harmonic transition-state theory on optB88-vdW//rev-vdW-DF2 run on elementary step SiF₃N(CH₃)₂* → N(CH₃)₂* + SiF₃* on Si-terminated IrSi(011) (b < a < c setting) (remark: the same calculation in rev-vdW-DF2 missed its lab check on barriers) finished: log10 of the forward rate constant in s⁻¹ (200 °C) = 9.3, log10 of the forward rate constant in s⁻¹ (300 °C) = 9.8, log10 of the forward rate constant in s⁻¹ (400 °C) = 10.1, log10 of the backward rate constant in s⁻¹ (300 °C, per site at unit coverages) = 1.2, log10 of the reaction probability per collision from the gas (300 °C) = -0.4
r2SCAN+rVV10 run on amorphous Si₃N₄ with surface densities of 4.3 NH₂ and 4.3 NH per nm², tetrakis(dimethylamido)hafnium adsorbed on a full inhibitor layer of 1,2,4-triazole (bound by triazole + NH2* → C2H2N3* + NH3; 3.4 per nm²), simulation cell cross-section 1.16 nm² (remark: not checked against measurements; one patch of a glass that a learned potential made; the slab has a lower form) finished: molecular adsorption energy (negative if bound) = -1.17 eV
r2SCAN+rVV10 run on rock salt GaN with Zn on 4.17% of the cation sites and Ta on 2.08% of the cation sites, stress-free, one quasi-random Ga45Zn2TaN48 cell finished: mean Bader charge of Ga = 1.76 e, mean Bader charge of Ta = 2.69 e, mean Bader charge of Zn = 1.22 e, mean Bader charge of N = -1.76 e
harmonic transition-state theory on rev-vdW-DF2 run on elementary step MoO₂Br₂* → MoO₂Br* + Br* on NH-covered Mo(110) with 7.1 preadsorbed NH per nm², cell cross-section 1.12 nm^2 (remark: this method missed its lab check on clean surfaces' barriers; the layer rearranges into a higher form than its reference, and a lower one may exist; the layer has a lower arrangement that the search missed; the search may have missed a lower arrangement of the layer; may be too fast, as any rise to the separated fragments isn't counted) finished: log10 of the forward rate constant in s⁻¹ (200 °C) = 6.3, log10 of the forward rate constant in s⁻¹ (300 °C) = 7.3, log10 of the forward rate constant in s⁻¹ (400 °C) = 8.1
ωB97M-V//r2SCAN+rVV10 run on AlOF (amorphous), reaction AlI2* + F* + SiI4(g) → AlI3* + SiFI3(g) at a top Al atom (originally bonded to 4 F and 2 O), after surface restructuring, in a cell of 1.39 nm² (remark: not checked against measurements; a state may be metastable; one site of one small amorphous model) finished: reaction energy of the ligand's uptake = 0.95 eV
r2SCAN-D4//ωB97X-D3(BJ) run on the product complex of the gas-phase ligand exchange Co(acac)2 + AlH3 → CoH(acac) + AlH2(acac), quartet; acac: acetylacetonate (remark: not checked against measurements) finished: enthalpy at 298 K relative to the separated reactants = -164.3 kJ/mol
DFT-r2SCAN run on amorphous In-Ga-Zn oxide (In:Ga:Zn = 5:1:3), O atom (bonded to 1 In and 2 Ga; 3.06 Å from the defect) at an O vacancy (charge +2; the missing O was bonded to 2 In, 1 Ga and 1 Zn; nearest metals In at 2.3 Å, In at 2.3 Å, Zn at 2.5 Å, Ga at 2.9 Å and In at 3.3 Å) (remark: not checked against measurements; a learned potential made the glass; the structure isn't a minimum in HSE06; includes a lasting rearrangement of the glass; without the cell's charged background, about 0.2 eV higher per unit of positive charge; with the core hole its sign may differ) finished: initial-state O 1s binding-energy shift (relative to its element's mean in the defect-free film) = 0.42 eV, initial-state O 1s binding-energy shift (relative to the same atom without the defect) = -0.11 eV
DFT-r2SCAN run on a-In-Zn-O (cation ratio In:Zn = 2:1), In atom (bonded to 6 O; 3.28 Å from the defect) at interstitial H (charge +1; as a hydroxyl; nearest metals In at 2.4 Å, In at 2.7 Å, In at 2.8 Å, In at 2.9 Å and In at 3.3 Å) (remark: not checked against measurements; a learned potential made the glass; without the cell's charged background, about 0.2 eV higher per unit of positive charge; with the core hole its sign may differ) finished: initial-state In 1s binding-energy shift (relative to its element's mean in the defect-free film) = 0.11 eV, initial-state In 1s binding-energy shift (relative to the same atom without the defect) = 0.10 eV
r2SCAN+rVV10 run on amorphous sp² network of BN, one Cl2 molecule, lowest-energy interstitial site of one cell, centre 2.63 Å from the nearest pristine host atom, shortest contact with the host Cl···N 2.40 Å (remark: not checked against measurements; the glass is a bond-switching model; for the intact gas, which may also react with the glass) finished: solution energy (from the free gas, negative if bound) = 0.49 eV, zero-point correction to the solution energy = 0.04 eV
r2SCAN ΔSCF on r2SCAN+rVV10 geometries run on pristine surface of amorphous InGaZnO₄, Al atom (in C2H6Al; bonded to 2 C, and to 2 O of the surface) of reacted AlMe3 (split into C2H6Al (on O and Zn) and CH3 (on In)), at a coverage of 0.86/nm² (remark: its lab check passed, but had no case like this; one small patch, and a learned potential made the glass; its calibration, in a metal, may not carry over; other products may be lower) finished: core-level Al 2p3/2 binding energy (from the vacuum level of the adsorbate-free surface, calibrated to one measured line) = 79.36 eV
HSE06 on r2SCAN geometries run on amorphous mixed oxide of indium, gallium and zinc in the atomic proportions 3:1:1, O atom (bonded to 3 In; 2.94 Å from the defect) at interstitial H (charge +1; as a hydroxyl; nearest metals In at 2.6 Å, In at 2.6 Å, In at 3.0 Å, Ga at 3.2 Å and In at 3.8 Å) (remark: such values missed their lab check; a learned potential made the glass) finished: quadrupole coupling C_Q of ¹⁷O = 5.16 MHz
r2SCAN-D4//ωB97X-D3(BJ) run on the gas-phase dissociation Sb(CF3) → Sb + CF3 (remark: not checked against measurements) finished: bond dissociation energy at 0 K = 1.96 eV
rev-vdW-DF2//r2SCAN+rVV10 run on BuSH adsorbed on Si(111), with one H on each top Si atom, coverage 0.87 per nm², intact (remark: not checked against measurements) finished: adsorption energy (negative if bound) = -0.35 eV
RPBE ΔSCF on r2SCAN+rVV10 geometries run on adsorbate-free Ru (0001) facet, C atom (bonded to H and C, and to 3 Ru of the surface; one of 2 alike) of intact adsorbed C2H2, at a coverage of 0.99/nm² (remark: not checked against measurements) finished: core-level C 1s binding-energy shift (relative to C bonded to H and C in gaseous C2H2, after adding the adsorbate-free surface's work function) = -2.51 eV
a mean-field microkinetic model on r2SCAN+rVV10//rev-vdW-DF2 (worse than guessing on published processes) run on [RhCl(PF₃)₂]2 + N₂H₄ thermal ALD of Rh on an Rh(211) substrate, doses: 10 Pa for 2 s then 100 Pa for 10 s, with 5 s purges (remark: this model missed its lab check; every site acts as a step edge in the model; the slab's lower magnetic state isn't used; self-limited growth; growth may be false, as it's under a layer whose volatility is assumed) finished: net Rh growth per cycle (100 °C) = 5.3 atoms/nm²
r2SCAN+rVV10 run on a 3-atom Mo cluster on bare TiN(100), lowest form found, unreacted with the surface (remark: this method missed its lab check) finished: binding energy per atom against isolated adatoms (positive if bound) = 1.46 eV, energy to detach one atom as an isolated adatom = 2.08 eV, energy per atom relative to the bulk metal = 2.54 eV, binding energy per atom against free atoms (positive if bound) = 3.45 eV
ωB97X-D3(BJ) run on gaseous GaCl2⁻, singlet, anion of: gallium dichloride finished: zero-point energy = 0.040 eV
scalar-relativistic CCSD(T) run on free pair of neutral potassium and chromium atoms, most stable electronic state found, E = 0 for the dissociated atoms (remark: not checked against measurements; less sure, as one determinant describes the pair poorly) finished: interaction energy (2 Å apart) = 1.790 eV, interaction energy (2.2 Å apart) = 0.700 eV, interaction energy (2.4 Å apart) = 0.043 eV, interaction energy (2.6 Å apart) = -0.361 eV, interaction energy (2.8 Å apart) = -0.595 eV
r2SCAN on r2SCAN+rVV10 geometries run on unsupported w-GaN(0001) film (P6_3mc, 3 cation layers), 2×2 cell, with 1 × (N³⁻ added on the positive face and N³⁻ taken off on the negative face) per 35 Å² cell (remark: not checked against measurements; unsure, as the film's gap is nearly or fully closed in r2SCAN+rVV10; rough, as the bare film leaves this phase) finished: energy change from the bare film (per pair of charges put on the faces, negative if favorable) = 3.708 eV
harmonic transition-state theory on r2SCAN+rVV10//rev-vdW-DF2 run on reaction TiCpCl3* → TiCl3* + (Cp)* on Si-terminated TiSi(210) (axes b < c < a) (remark: the same calculation in rev-vdW-DF2 missed its lab check on barriers; DFT didn't follow the whole path) finished: log10 of the forward rate constant in s⁻¹ (200 °C) = 4.5, log10 of the forward rate constant in s⁻¹ (300 °C) = 6.0, log10 of the forward rate constant in s⁻¹ (400 °C) = 7.0, log10 of the backward rate constant in s⁻¹ (300 °C, per site at unit coverages) = 3.4, log10 of the reaction probability per collision from the gas (300 °C) = 0.0
ωB97M-V//r2SCAN+rVV10 run on SiMe3(NMe2) adsorbed on fluorinated monoclinic HfO2(001), with 7.6 bridging F per nm², coverage 0.95 per nm², intact (remark: not checked against measurements; one of several forms of this termination; the surface is metastable, as it has a lower form) finished: adsorption energy (negative if bound) = -1.42 eV
r2SCAN+rVV10 run on bare α-quartz SiO2(0001), closed by siloxane bridges, band of the antisymmetric C-H stretch of CH3 bonded to C (mixed with the C-H stretch of CH2 bonded to C and N; the lower in wavenumber of 2 such; 8 modes per cell) at the reacting site after the step Hf(NEtMe)4 → Hf(NEtMe)3* + NEtMe*, supercell cross-section 1.4 nm² (remark: such values missed their lab check in r2SCAN+rVV10; the product may have lower forms) finished: harmonic wavenumber (intensity-weighted mean) = 3092 cm-1, anharmonic wavenumber (Morse estimate) = 2964 cm-1, harmonic wavenumber with D in place of H = 2288 cm-1
DFT-r2SCAN run on C16 CuAl₂, point defect Ta(Cu) (remark: not checked against measurements) finished: relaxation volume = 15.0 Å³, slope of the formation energy with tensile biaxial strain in the (001) plane = -120 meV/%, slope of the formation energy with tensile strain under uniaxial stress along [100] = -38 meV/%
r2SCAN + SOC run on YMgCu₄ in #216, relaxed using the r2SCAN functional finished: ballistic conductance per area (across the (001) plane) = 0.527 ×10¹⁵ S/m², ballistic conductance per area (across the (110) plane) = 0.584 ×10¹⁵ S/m², ballistic conductance per area (across the (111) plane) = 0.585 ×10¹⁵ S/m²